Computed values

At the r2SCAN level, CrFe2Ni in #119 shows a density of states at the Fermi level of 0.66 per eV per atom.

At the r²SCAN+rVV10 level, Ba2MnSe4 in #62 shows a density of states at the Fermi level of 0.28 per eV per atom.